Simulation summary

[r²SCAN+rVV10] clean Si(001)-2×1, strained by −1.5% in its plane, reaction SiH3CH3(g) → SiH2CH3* + H* (dissociative adsorption) at the two atoms of one dimer (bare Si and bare Si), 2.29 nm² cell: Si-Si distance at the transition state (a bond that the reaction forms) = 2.79 Å, H-Si distance at the transition state (a bond that the reaction forms) = 1.59 Å, Si-H distance at the transition state (a bond that the reaction breaks) = 1.76 Å, lower bound on the transition state's imaginary frequency = 157 cm-1